Simulation summary

Rh₅NpCaP₂ [P4/mmm, tetragonal] was studied in r²SCAN, where its volume per atom equals 16.1 A^3/atom.